DFT results

Within PBEsol, an ultrathin sheet of ordered Hf0.5Zr0.5SSe is found to have an ionization energy of 5.84 eV.
Within HSE03, an ultrathin sheet of ordered PtS1.25Te0.5Se0.25 (remark: doubtful) is found to have an ionization energy of 5.42 eV.
Within PBE, an ultrathin sheet of ordered InSe0.75S0.25 (ε_biax = +2.4% in plane) (remark: doubtful) is found to have an ionization energy of 5.86 eV.
Within rSCAN, an ultrathin sheet of GeGaSbTe4 (ε_biax = +1.2% in plane) (remark: doubtful) is found to have an ionization energy of 5.34 eV.
An ultrathin sheet of BiInTe3 was studied in PBE+D3(BJ) (remark: doubtful), where its ionization energy equals 5.14 eV.
Within HSE06, an ultrathin sheet of ordered ZrSSe0.5Te0.5 (remark: doubtful) is found to have an ionization energy of 5.98 eV.
An ultrathin sheet of molybdenum disulfide was studied in SCAN, where its ionization energy equals 6.14 eV.
Within PBE, an ultrathin sheet of CdSnI4 (using the PbSnI4 cell parameters) is found to have an ionization energy of 6.06 eV.
An ultrathin sheet of InScTe3 was studied in LDA (remark: doubtful), where its ionization energy equals 5.06 eV.
An ultrathin sheet of antimony trisulfide (ε_biax = -2% in plane) was studied in PBE, where its ionization energy equals 6.09 eV.
Within LDA, an ultrathin sheet of ordered Sn0.5Ge0.5Bi2Te4 (remark: doubtful: the k-points may have missed a band edge, or a crossing of bands) is found to have an ionization energy of 5.32 eV.
A sheet of Ge2SSe (+4.8% biaxial strain in its plane) was studied in revPBE (remark: doubtful: it relaxed to a cell whose proportions differ from the given one's by over 8%), where its ionization energy equals 5.11 eV.